DFT results

Task: estimate the r2SCAN result for Ag2CdGeTe4 (I-42m, No. 121).
Answer: lattice constant a 6.362 Å, lattice constant c 12.74 Å, density 5.869 g/cm³, mean distance to the nearest neighbour 2.693 Å, shortest distance from Te to its first shell of neighbours 2.627 Å and longest distance from Te to its first shell of neighbours 2.878 Å